First-principles data

According to r²SCAN+U, MnTcI2Cl4 [C2] has a formation energy of -0.99 eV per atom.
At the HSE06 hybrid DFT level, MgGa2Te4 [P21] shows a calculated band gap of 1.55 eV.
According to GGA-PBE, MgCuP [Pnma] has a density of 4.39 g/cm³, an energy above competing phases of -27 meV/atom, a cohesive energy of 3.28 eV/atom and a states at Fermi level of 0.01 per eV per atom.
At the r2SCAN meta-GGA level, LaReO2N [Pnma] shows a largest atomic moment of 0.97 μB, a magnetisation of 0.00 T and a lead of parallel spins over the best other order of -42 meV per magnetic atom.
At the r²SCAN+U level, MnFe2GeO6 [R3] shows a density of 5.46 g/cm³ and an energy above competing phases of 36 meV/atom.
At the r2SCAN meta-GGA level, GdRh₂H₃ [R-3m] shows a density of 9.41 g/cm³, a cohesive energy of 4.09 eV/atom and a states at Fermi level of 0.39 per eV per atom.
At the r²SCAN+U level, Lu₂CoHfO₆ [P2₁/c] shows a calculated least direct gap of 3.43 eV.
According to r²SCAN+U with independent particles and HSE06's gap, at 589 nm, LiCoFeO₃ [C2/m] (gap: HSE06, wavelength: 589, thickness: 500) has a refractive index at 589 nm, if that lies below the direct gap of 2.31 and a birefringence at 589 nm, if that lies below the direct gap of 0.104.
According to r²SCAN+rVV10, Cs₂AgNbSe₄ [I-4] has a magnetic moment of 0.00 μB per atom.
At the AFQMC on cohesion (against r²SCAN) level, zinc-blende BP [F-43m] shows a correction by AFQMC to the cohesive energy of -0.01 eV per atom.
According to GGA-PBE, LiH2F3 [P3121] has a magnetic moment of 0.00 μB per atom.
At the r²SCAN0 level, RaBa₂Cl₆ [P-62m] shows a magnetic moment of 0.00 μB per atom.